{"compound": "cubic tantalum nitride (100) on top of dirhodium phosphide (100)", "method": "r2SCAN+rVV10", "work of separation W_sep [J m⁻²]": 3.74, "smallest cross-interface atomic separation [Å]": 2.31, "contact potential difference (CPD) [eV]": -1.53}
{"compound": "Cd replacing Ga or In at the interface of In0.5Ga0.5P grown on GaAs(001)", "system": "1.56×10¹⁴ per cm²", "method": "HSE06 hybrid DFT", "interfacial segregation energy relative to bulk GaAs [eV]": -0.10, "interfacial segregation energy relative to bulk In0.5Ga0.5P [eV]": -0.20, "partition energy in In0.5Ga0.5P relative to GaAs [eV]": 0.10}
{"compound": "Nb4AlC3 (0001)/iridium triphosphide (110)", "method": "r2SCAN+rVV10 with HSE06 band edges", "remark": "this method failed a lab check: a barrier's change between two metals on one substrate", "φBn [eV]": 0.99, "φBp [eV]": -0.30}
{"compound": "Ti5Te4 (110) on top of magnesium fluoride (100)", "method": "r2SCAN+rVV10", "smallest cross-interface atomic separation [Å]": 2.23, "interface dipole Δ [eV]": 0.08}